First-principles data

1. Cu$_{3}$Sr$_{2}$BaO$_{6}$ (space group C2/m): TM (remark: doubtful: it includes the strain energy of another functional's geometry) E$_{mix}$ (ref. SrCuO$_{2}$ and BaCuO$_{2}$, both P4/mmm) 12.52 meV/atom
2. Cu$_{3}$SrBa$_{2}$O$_{6}$ (space group C2/m): LDA (remark: doubtful: it includes the strain energy of another functional's geometry) E$_{mix}$ (ref. SrCuO$_{2}$ and BaCuO$_{2}$, both P4/mmm) 10.72 meV/atom